Crystal; Symmetry; Functional; Result
MoCoSi4; R-3m; GGA-PBEsol; energy of formation -0.33 eV/atom
Ta3Ti2W3; No. 71; WC; density of states within about 0.2 eV of the Fermi level 1.083 states/eV per atom